compound & symmetry & system & functional & remark & result \\
\hline
AgNi$_3$Co$_2$ & P4/mmm, no. 123 & - & LDA & - & mean density of states in a window of roughly ±0.2 eV centred on E$_F$ 1.068 states/eV per atom; spin polarization ratio near the Fermi energy -72.58 %; maximum site-projected spin moment 1.795 μB \\
Ir$_4$Fe & R$\bar{3}$m, no. 166 & - & WC & - & mean density of states in a window of roughly ±0.2 eV centred on E$_F$ 1.024 states/eV per atom; spin polarization ratio near the Fermi energy -5.12 %; maximum site-projected spin moment 2.505 μB \\
γ-Ni$_3$Mo & - & - & PBEsol & - & mean density of states in a window of roughly ±0.2 eV centred on E$_F$ 0.784 states/eV per atom \\
Lu$_2$N & P$\bar{3}$m1, no. 164 & - & optB88-vdW & doubtful: the cell isn't fully relaxed & mean density of states in a window of roughly ±0.2 eV centred on E$_F$ 0.960 states/eV per atom; mean magnitude of the group velocity on the Fermi surface 2.689 10⁵ m/s \\
Ga$_2$Lu$_2$La & I4/mmm, no. 139 & - & r2SCAN+rVV10 & - & mean density of states in a window of roughly ±0.2 eV centred on E$_F$ 0.520 states/eV per atom \\
SnC$_6$Si & P3m1, no. 156 & - & HSE06 & - & mean density of states in a window of roughly ±0.2 eV centred on E$_F$ 0.120 states/eV per atom; Voigt–Reuss–Hill shear modulus 132.5 GPa; polycrystalline Young's modulus (Hill) 330.8 GPa; elastic modulus C$_{11}$ 370.9 GPa; elastic modulus C$_{12}$ 101.8 GPa; elastic modulus C$_{13}$ 104.7 GPa \\
Sc3Sb2Se & Immm & -1.2% uniaxial strain along [100] & HSE06 & - & mean density of states in a window of roughly ±0.2 eV centred on E$_F$ 0.289 states/eV per atom; total energy per atom referenced to zero strain 1.101 meV atom⁻¹; uniaxial stress σ (positive in tension) -1.236 GPa \\
Sc$_5$Te & P4/mmm, no. 123 & - & LAK & - & mean density of states in a window of roughly ±0.2 eV centred on E$_F$ 1.100 states/eV per atom \\
AuV$_2$Ti & F$\bar{4}$3m, no. 216 & lattice parameters set to TiV$_2$Ir values & MS1 & - & mean density of states in a window of roughly ±0.2 eV centred on E$_F$ 1.124 states/eV per atom; mean magnitude of the group velocity on the Fermi surface 2.335 10⁵ m/s \\
Ag$_3$PtTa$_2$ & R$\bar{3}$m, no. 166 & - & r2SCAN & - & mean density of states in a window of roughly ±0.2 eV centred on E$_F$ 1.192 states/eV per atom \\
InHf$_4$B$_2$P & P$\bar{6}$m2, no. 187 & lattice parameters set to Nb$_4$InB$_2$P values & r2SCAN & - & mean density of states in a window of roughly ±0.2 eV centred on E$_F$ 0.437 states/eV per atom \\
Mo$_3$TaTi$_2$ & Cmm2, no. 35 & - & LDA & - & mean density of states in a window of roughly ±0.2 eV centred on E$_F$ 1.240 states/eV per atom \\
Ti$_2$CuRu & Fm$\bar{3}$m, no. 225 & lattice parameters set to RuCuAl$_2$ values & r2SCAN & - & mean density of states in a window of roughly ±0.2 eV centred on E$_F$ 0.673 states/eV per atom; mean magnitude of the group velocity on the Fermi surface 3.707 10⁵ m/s \\
SnCd$_4$S$_5$ & I4/mmm, no. 139 & - & LDA & - & mean density of states in a window of roughly ±0.2 eV centred on E$_F$ 0.140 states/eV per atom \\
MgScTiCSn & Pmmm, no. 47 & uniaxial strain ε = +2.25% along [010] & r2SCAN & - & mean density of states in a window of roughly ±0.2 eV centred on E$_F$ 0.563 states/eV per atom; total energy per atom referenced to zero strain 4.617 meV atom⁻¹; uniaxial stress σ (positive in tension) 3.744 GPa \\
AgCu$_3$LuMg & R3m, no. 160 & - & optB86b-vdW & - & mean density of states in a window of roughly ±0.2 eV centred on E$_F$ 0.494 states/eV per atom \\
Rh$_2$Mg & Fd$\bar{3}$m, no. 227 & - & PBEsol & - & mean density of states in a window of roughly ±0.2 eV centred on E$_F$ 1.058 states/eV per atom; Voigt–Reuss–Hill shear modulus 65.32 GPa; polycrystalline Young's modulus (Hill) 173.6 GPa; elastic modulus C$_{11}$ 228.9 GPa; elastic modulus C$_{12}$ 138.5 GPa; elastic modulus C$_{44}$ 83.63 GPa \\
Ta3W2Mo & P2/m & - & HSE06 & - & mean density of states in a window of roughly ±0.2 eV centred on E$_F$ 0.580 states/eV per atom \\
Cu$_2$Al$_3$ & I4/mmm, no. 139 & at 4 GPa & MS-PBEl & - & mean density of states in a window of roughly ±0.2 eV centred on E$_F$ 0.332 states/eV per atom \\
1T-PdSe$_2$ & - & - & r2SCAN+rVV10 & - & mean density of states in a window of roughly ±0.2 eV centred on E$_F$ 0.381 states/eV per atom; mean magnitude of the group velocity on the Fermi surface 5.342 10⁵ m/s \\
La2Ag2SiAl & P3m1 & - & HSE06 & - & mean density of states in a window of roughly ±0.2 eV centred on E$_F$ 0.444 states/eV per atom \\
WNbSe$_4$ & Cm & on the lattice of NbWTe4 & LDA & - & mean density of states in a window of roughly ±0.2 eV centred on E$_F$ 0.580 states/eV per atom \\
Bi$_2$YLa & R$\bar{3}$m, no. 166 & (10$\bar{1}$0) biaxial strain, ε = +1% & PBEsol & - & mean density of states in a window of roughly ±0.2 eV centred on E$_F$ 0.163 states/eV per atom; mean magnitude of the group velocity on the Fermi surface 5.961 10⁵ m/s; total energy per atom referenced to zero strain 1.674 meV atom⁻¹; avg. in-plane stress (+ = tension) 0.825 GPa \\
TiMoS3Se & P3m1 & - & GFN1-xTB (tight binding) & doubtful: it relaxed to a cell whose proportions differ from the given one's by over 8% & mean density of states in a window of roughly ±0.2 eV centred on E$_F$ 0.686 states/eV per atom \\